First-principles data

Compound; Space group; System; Functional; Remark; Result
BaUSi₂O₈; Cmcm, No. 63; (010) facet, O-terminated, with Ba beneath; r²SCAN; -; surface energy 0.3 J m⁻²
CaB4S7; Pmn21; Be on B's site, site 4b at 0.25 0.17 0.39; r²SCAN with HSE06 band edges; further charges may be stable; "no. of unpaired electrons for defect charge 0 1; no. of unpaired electrons for defect charge -1 0.00"
pyrite-type iron diselenide; -; neutral Fe monovacancy (V_Fe), Fe-rich; r²SCAN; -; "unrelaxed defect formation energy 2.03 eV; change in total magnetization 2 Bohr magnetons"
LaAsO4; I41/a; F on O's site, in the growth that favours it most; r²SCAN with HSE06 band edges; -; "charge-state +1 formation energy (EF at the VB maximum) -1.90 eV; charge-state 0 formation energy (EF at the VB maximum) 1.75 eV; charge-state -1 formation energy (EF at the VB maximum) 4.94 eV"
HfAs₂O₇ (hafnium pyroarsenate); P2₁/c, No. 14; H interstitial (Hᵢ); HSE06; -; "(+/-) level relative to the valence band maximum 4.05 eV; (+/-) level's depth below the conduction band minimum 2.19 eV"
sphalerite (zinc sulfide); -; complex formed by Zn-site Ag and the H interstitial (Ag_Zn–Hᵢ); r²SCAN; -; "(+/0) level relative to the valence band maximum -0.04 eV; (0/2-) level relative to the valence band maximum 2.48 eV"
BaTi₄O₉ (barium tetratitanate); Pmmn, No. 59; O self-interstitial (Oᵢ), defect formation energy minimized over growth conditions; r²SCAN with HSE06 band edges; further charges may be stable; defect formation energy E^f for a mid-gap Fermi level 1.79 eV
rutile zinc fluoride; -; Li interstitial (Liᵢ); HSE06; -; "(+/0) level relative to the valence band maximum 6.04 eV; (+/0) level's depth below the conduction band minimum 0.11 eV"
ordered Cd₀.₅Zn₀.₅S; Pna2₁, No. 33; Zn-site Li (Li_Zn); r²SCAN with HSE06 band edges; further charges may be stable; "no. of unpaired electrons for defect charge 0 1; no. of unpaired electrons for defect charge -1 0.00"
Pd₂ZrTe₃; P2₁/m, No. 11; -; r²SCAN+rVV10; -; D(EF) with spin-orbit interaction 0.65 per eV per atom
LiC₂O₂; C2/m, No. 12; H interstitial (Hᵢ); r²SCAN with HSE06 band edges; -; "zero-phonon transition energy for electron capture by the q = 0 defect 1.98 eV; Franck–Condon relaxation energy on electron trapping by the 0 charge state 0.84 eV; average vibrational quantum for electron capture by a centre of charge 0 139 meV; lower bound to the Huang-Rhys S factor for electron capture at a centre in charge state 0 6.1; classical electron capture barrier ΔEb (initial charge 0) 0.38 eV; emission peak energy for radiative electron capture in charge state 0 1.14 eV"
Zr₀.₃₆₇Ti₀.₆₃₃S₃; P2₁/m, No. 11; chemically disordered alloy; HSE06; -; "conduction band edge near k = (0.22, 0, −0.02) relative to the VBM 1.67 eV; gap from the valence-band maximum to the conduction-band edge at zone-boundary k = (0.5, 0, −0.5) 1.72 eV; gap from the valence-band maximum to the conduction-band edge at zone-boundary k = (0.5, 0, 0) 1.79 eV"